At the DFT-HSE06 level, the S–Ca complex (S_N–Ca_Ga) in GaN (gallium nitride) (charge +1, spin 1/2, about Cs symmetry, nucleus: Ga with 4 N at 1.93 to 1.95 Å, 4.64 Å from the atom with the most spin, mean of 2 alike) (remark: the isotropic part lacks core polarization) shows a ⁶⁹Ga principal hyperfine coupling constant (smallest in magnitude) of 1.08 MHz, a gallium-69 hyperfine parameter along the principal axis of second-strongest coupling of -8.20 MHz and a principal value of A(⁶⁹Ga) with the greatest magnitude of -8.39 MHz.
According to DFT-HSE06, Co at the Ga position in GaAs (gallium arsenide) (charge -1, spin 3/2, about Td symmetry, nucleus: Ga with 4 As at 2.45 to 2.46 Å, 8.01 Å from the atom with the most spin, mean of 12 alike) (remark: the isotropic part lacks core polarization) has a ⁶⁹Ga principal hyperfine coupling constant (smallest in magnitude) of 2.60 MHz, a gallium-69 hyperfine parameter along the principal axis of second-strongest coupling of 2.61 MHz and a principal value of A(⁶⁹Ga) with the greatest magnitude of 3.10 MHz.